{"compound": "monoclinic CuSbS2(110) surface", "space_group": "C2/c, monoclinic", "system": "4.9 Å thick film", "method": "DFT-r2SCAN", "remark": "doubtful: it includes the strain energy of another functional's geometry", "surface energy per unit area [J m-2]": 0.08}
{"compound": "perovskite BaHfS3(001) surface", "system": "6.9 Å thick film", "method": "SG4", "remark": "doubtful: it includes the strain energy of another functional's geometry", "surface energy per unit area [J m-2]": 0.56}
{"compound": "tetragonal Zn2OS(110) surface", "space_group": "I-42d, tetragonal", "system": "7.0 Å thick film", "method": "DFT-HSE06", "surface energy per unit area [J m-2]": 0.59}
{"compound": "trigonal Ni3Cu5In4(10-10) surface", "space_group": "P-3m1, trigonal", "system": "11.1 Å thick film", "method": "DFT-r2SCAN", "surface energy per unit area [J m-2]": 1.31}
{"compound": "RuIrO4", "space_group": "I41md", "system": "(110) surface, 8.9 Å film", "method": "DFT-HSE06", "remark": "doubtful: it includes the strain energy of another functional's geometry", "surface energy per unit area [J m-2]": 2.17}
{"compound": "orthorhombic CsUAuSe3(110) surface", "space_group": "Cmcm, orthorhombic", "system": "4.0 Å thick film", "method": "DFT (LDA)", "remark": "doubtful: it includes the strain energy of another functional's geometry", "surface energy per unit area [J m-2]": 0.68}
{"compound": "orthorhombic IrPTe(010) surface", "space_group": "Pmn21, orthorhombic", "system": "19.6 Å thick film", "method": "DFT-HSE06", "remark": "doubtful: it includes the strain energy of another functional's geometry", "surface energy per unit area [J m-2]": 1.38}
{"compound": "monoclinic MgSbSe2Br(110) surface", "space_group": "C2/m, monoclinic", "system": "11.3 Å thick film", "method": "LAK", "remark": "doubtful: it includes the strain energy of another functional's geometry", "surface energy per unit area [J m-2]": 0.25}
{"compound": "rhombohedral Ta4Mo3(0001) surface", "space_group": "R-3m, rhombohedral", "system": "19.6 Å thick film", "method": "DFT-r2SCAN", "surface energy per unit area [J m-2]": 2.98}
{"compound": "orthorhombic SnPtO4(100) surface", "space_group": "Cmmm, orthorhombic", "system": "13.1 Å thick film", "method": "DFT (LDA)", "remark": "doubtful: it includes the strain energy of another functional's geometry", "surface energy per unit area [J m-2]": 1.81}
{"compound": "tetragonal CrFe5Al4(110) surface", "space_group": "P4/mmm, tetragonal", "system": "8.0 Å thick film", "method": "PET-OMat-S (machine-learned potential)", "surface energy per unit area [J m-2]": 2.11}
{"compound": "orthorhombic FrAgS(100) surface", "space_group": "Cmcm, orthorhombic", "system": "10.7 Å thick film", "method": "DFT (LDA)", "remark": "doubtful: it includes the strain energy of another functional's geometry", "surface energy per unit area [J m-2]": 0.19}